H2O2-mediated cleavage of the Mo–N bond in aqueous solution (O–O bond preserved, oxidised molybdenum nitride surface modelled as a MoO2(OH)-NHMoO2OH cluster), 1 M etchant, 3 more waters treated explicitly, bond from the metal to the incoming group forms first
functional: LC-ωPBE-D3(BJ)/SMD//B3LYP-D4
remark: this method missed its lab check; the metal has fewer neighbors than in many solids, so may react far more easily than its film; the metal may hold too few waters; ωB97M-V's barriers on metals are below measured ones; forms with a further bridge, which can be much lower, were left out
overall free-energy barrier ΔG‡ (25 °C, largest climb from the reactants or any earlier minimum): 19.8 kJ/mol
per-bond log10 TST rate (rate in s⁻¹) for 1 M etchant at T = 25 °C: 9.3

hafnium dioxide in Pca21, #29, (N_{O} + Sc_{Hf}) complex, charge +2, at a 3-fold site of O, C1 symmetry, local vibrational mode: the only one
functional: PBEsol at r2SCAN's lattice
remark: its lab check passed, but had no case like this
harmonic vibrational wavenumber: 934 1/cm

clean (110) surface of GaAs, O atom (bonded to C, and to Ga of the surface) of intact adsorbed HCOOH, coverage 0.74 × 10¹⁴ cm⁻²
functional: HSE06 ΔSCF on r2SCAN+rVV10 geometries
remark: its lab check passed, but had no case like this; less sure, as electrons probably drifted into a level that the hole pulls down
O 1s core-level binding energy (CLBE, from the surface's pre-adsorption vacuum level, aligned to one measured peak): 537.96 eV

Cd_BV_N centre in freestanding single-layer hexagonal BN
functional: rev-vdW-DF2
remark: the electrons may not be bound; such values missed their lab check
(2-/-) double acceptor level above the valence band: 5.50 eV
charge-state transition energy E(-1/-2) on the absolute vacuum scale: -0.47 eV

orthorhombic Hf0.5Zr0.5O2 between TiN(111) electrodes with 5.6 more O per nm², added O atom (bonded to 6 Ti at 2.22 to 2.25 Å; 3.5 Å into the electrode from the electrode's outer plane that the polarization points towards) at O on N's site (3.5 Å into the electrode from the electrode's outer plane that the polarization points towards) in a stack
functional: LAK ΔSCF on r2SCAN geometries
remark: atoms' shifts narrowly missed their lab check; one small model of the interface; the oxide has a head-to-head domain wall
O 1s XPS peak position in binding energy (E_F = 0, calibrated to one measured peak): 531.26 eV

Si–C bond cleavage in the SiC or SiCO cluster model SiF3-CH2CH2SiH3 by HF in aqueous solution, 1 M etchant, 3 more waters treated explicitly, associative channel
functional: LC-ωPBE-D3(BJ)/SMD//B3LYP-D4
remark: this method missed its lab check
overall free-energy barrier ΔG‡ (25 °C, largest climb from the reactants or any earlier minimum): 136.4 kJ/mol
per-bond log10 TST rate (rate in s⁻¹) for 1 M etchant at T = 25 °C: -11.1

the aqueous conversion of [VO(C2H6O7P2)(H2O)3] (distorted octahedral, doublet, ligand bound by 2 phosphoryl O, protonated at alcohol O and phosphoryl O ×2) to [VO(C2H6O7P2)(H2O)2] (octahedral, doublet, ligand bound by 1 alcohol OH and 2 phosphoryl O, protonated at coordinated alcohol O and phosphoryl O ×2), balanced by liquid water; ligand, in any protonation state: 1-hydroxyethane-1,1-diphosphonate
functional: LC-ωPBE-D3(BJ)/SMD//B3LYP-D4 with no outer waters
remark: not checked against measurements
ΔG⦵ at 25 °C: -6.7 kJ/mol

SiH2I2* → SiH2I* + I* on the Si-terminated NbSi2(10-12) surface with 7.8 CH3/nm² preadsorbed, 1.53 nm² surface supercell
functional: harmonic transition-state theory on RPBE//rev-vdW-DF2
remark: the surface itself rearranges; an adsorbed state may be short-lived; it may split as it lands; the saddle has no imaginary mode on a rigid slab; the layer rearranges into a higher form than its reference, and a lower one may exist; may include a further rebuilding of the surface; an earlier saddle may be higher; the reactant is unbound in this method, so this means little
log10 k_fwd (s⁻¹) at 200 °C: -11.1
log10 k_fwd (s⁻¹) at 300 °C: -7.2
log10 k_fwd (s⁻¹) at 400 °C: -4.4